DFT results

monoclinic Ga4Y2Ba6O15(101) surface (P2/c); r²SCAN (remark: perhaps lowered by a distortion); surface energy: 0.92 J/m2
Mg2Ga2S5 (P-3m1), (0001) surface; r2SCAN+rVV10; surface energy: 0.13 J/m2
tetragonal Zr8N5(101) surface (P-4m2); r²SCAN; surface energy: 2.21 J/m2
orthorhombic CdAgSeF(110) surface (Pmma); r²SCAN; surface energy: 0.06 J/m2
NbCoB2 (Pnma), (210) surface; r²SCAN; surface energy: 2.71 J/m2
monoclinic In2Cu2Se3S(210) surface (C2); r2SCAN+rVV10; surface energy: 0.62 J/m2
tetragonal cadmium diarsenide(321) surface (I4122); r2SCAN+rVV10; surface energy: 0.70 J/m2
hexagonal Rh6ScP4(20-21) surface (P-6); r²SCAN; surface energy: 1.51 J/m2
Ta4GaSi (P4/mcc), (102) surface; r²SCAN; surface energy: 2.78 J/m2
Zr2Ni3P3 (Pnma), (410) surface, no spin; r²SCAN; surface energy: 1.62 J/m2
GdCo2Ge2 (I4/mmm), (105) surface; r²SCAN; surface energy: 1.41 J/m2
defect chalcopyrite cadmium gallium telluride(100) surface; r²SCAN; surface energy: 0.39 J/m2
orthorhombic FeMn3(100) surface (Pmmm); r2SCAN+rVV10; surface energy: 2.07 J/m2
monoclinic Sb3AsTe6(10-2) surface (P21/m); r2SCAN+D4; surface energy: 0.15 J/m2
tetragonal Ti7HfBa8O24(101) surface (I4mm); r2SCAN+rVV10; surface energy: 1.54 J/m2
CdGeAsP (I212121), (102) surface; r²SCAN; surface energy: 0.65 J/m2
trigonal Cd2CaAs2(20-21) surface (P-3m1); r²SCAN; surface energy: 0.61 J/m2
tetragonal Ti6ON2(111) surface (P42/mnm); r²SCAN; surface energy: 2.47 J/m2
monoclinic AgGaS2O8(11-1) surface (C2/m); r²SCAN; surface energy: 0.52 J/m2
pyrochlore bismuth iridate(110) surface; r²SCAN; surface energy: 1.28 J/m2
Sr2SF2 (P-3m1), (01-11) surface; r²SCAN; surface energy: 0.42 J/m2
CdRh2O4 (Fd-3m), (111) surface; r²SCAN; surface energy: 1.77 J/m2
rhombohedral MoV3O6(0001) surface (R32); r²SCAN; surface energy: 1.69 J/m2
NbAu3 (P4/mmm), (102) surface; r2SCAN+rVV10; surface energy: 1.65 J/m2